[DFT-LDA] GaSiGe₂ (P2): DOS near EF (about ±0.2 eV) = 0.358 states/eV per atom, Fermi velocity averaged over the Fermi surface = 10.58 10⁵ m/s
[DFT (PBE)] VSnS₂Se₂, sheet: DOS near EF (about ±0.2 eV) = 0.506 states/eV per atom, spin polarisation of the electronic states near the Fermi level = 60.92 %, largest atomic spin magnetic moment = 0.919 μB
[WC+SOC] ThTc₂Si₂ (I4/mmm), under biaxial strain of +0.8% in the (001) plane: DOS near EF (about ±0.2 eV) = 0.834 states/eV per atom
[DFT (PBE)] RuBC (P-6m2), on the lattice of CoBC: DOS near EF (about ±0.2 eV) = 0.799 states/eV per atom
[DFT-LDA] IrPt₂NiSi₄ (Pm): DOS near EF (about ±0.2 eV) = 0.263 states/eV per atom
[PBE+D3(BJ)] BaZn₂Sn₂ (P4/nmm), under biaxial strain of +1% in the (001) plane (remark: doubtful): DOS near EF (about ±0.2 eV) = 0.301 states/eV per atom
[DFT (PBE)] PtReS₃Se (P3m1): DOS near EF (about ±0.2 eV) = 0.893 states/eV per atom
[r2SCAN meta-GGA] ZrTi₃NbN₅ (I4mm), biaxially strained by +2.4% in the (001) plane, cell otherwise fixed: DOS near EF (about ±0.2 eV) = 0.423 states/eV per atom, strain energy = 24.75 meV/atom, avg. in-plane stress (+ = tension) = 15.16 GPa
[rSCAN] ordered Sn₀.₅Ge₀.₂₅Si₀.₂₅ (Pmm2), [001] axis strained uniaxially by +1% (remark: doubtful): DOS near EF (about ±0.2 eV) = 0.049 states/eV per atom
[DFT (PBE)] In4GaN2As3 (R3m): DOS near EF (about ±0.2 eV) = 0.125 states/eV per atom
[DFT (PBEsol)] TiHf₂NbSi₄ (Pmmm), under biaxial strain of -0.8% in the (100) plane: DOS near EF (about ±0.2 eV) = 0.518 states/eV per atom, strain energy = 1.421 meV/atom, avg. in-plane stress (+ = tension) = -1.727 GPa
[DFT (PBEsol)] Ir₂NiGe₂Si (P3m1), at the lattice parameters of Co₂NiGe₂Si: DOS near EF (about ±0.2 eV) = 0.246 states/eV per atom
[r2SCAN meta-GGA] VSnAs₂Cl₂ (P2/m): DOS near EF (about ±0.2 eV) = 0.522 states/eV per atom, spin polarisation of the electronic states near the Fermi level = 38.28 %, largest atomic spin magnetic moment = 1.398 μB
[DFT-LDA] W₃GeSi₅ (Imm2), applied [100]–[001] shear of +2.25%: DOS near EF (about ±0.2 eV) = 0.121 states/eV per atom
[AM05] RuAg (Cmmm): DOS near EF (about ±0.2 eV) = 1.460 states/eV per atom, Fermi velocity averaged over the Fermi surface = 3.443 10⁵ m/s, largest atomic spin magnetic moment = 0.000 μB
[r2SCAN meta-GGA] TiNb₃Ru₄ (P4/mmm), under biaxial strain of -1.2% in the (001) plane: DOS near EF (about ±0.2 eV) = 1.105 states/eV per atom
[PW91] PdNiSi₂ (Pmn2₁), biaxially strained by +1% in the (100) plane, cell otherwise fixed: DOS near EF (about ±0.2 eV) = 0.279 states/eV per atom
[r2SCAN meta-GGA] BaZn (Pm3̄m): DOS near EF (about ±0.2 eV) = 0.743 states/eV per atom, Fermi velocity averaged over the Fermi surface = 6.326 10⁵ m/s
[DFT-LDA] CdSnS₃ (R3m), [11̄00] axis strained uniaxially by +1.5%: DOS near EF (about ±0.2 eV) = 0.235 states/eV per atom, strain energy = 0.881 meV/atom, uniaxial normal stress (compression negative) = 1.075 GPa
[DFT (PBE)] Mn₃Co₃Pt₂ (P4mm), under biaxial strain of +2% in the (001) plane (remark: not the ground state): DOS near EF (about ±0.2 eV) = 0.896 states/eV per atom, spin polarisation of the electronic states near the Fermi level = -40.23 %, largest atomic spin magnetic moment = 3.514 μB, avg. in-plane stress (+ = tension) = 2.228 GPa
[DFT (PBE)] SnSi₃C₂Ge₂ (Pm), under biaxial strain of +0.8% in the (010) plane: DOS near EF (about ±0.2 eV) = 0.057 states/eV per atom
[DFT (PBE)] GaSb (P4/mmm): DOS near EF (about ±0.2 eV) = 0.467 states/eV per atom
[DFT (PBE)] C15 NaPt₂ (Fd3̄m) (remark: doubtful): DOS near EF (about ±0.2 eV) = 0.419 states/eV per atom
[r2SCAN meta-GGA] Ag₃Zn₃AlSn (Pm), at the lattice parameters of Ag₃Zn₃InSn (remark: doubtful): DOS near EF (about ±0.2 eV) = 0.287 states/eV per atom